First-principles data

Compound; Symmetry; Case; Functional; Remark; Result
double perovskite NbAlSr2O6; -; -; HISS; -; "calculated widest gap near the Fermi level 5.438 eV; calculated gap between filled and empty levels 5.438 eV"
Cr3Se4; P-1; substitutional Ti impurity at the Cr site (TiCr) (site 1 of 2), 1 in 12; vdW-DF; doubtful: it includes the strain energy of another functional's geometry; substitution energy -1.2 eV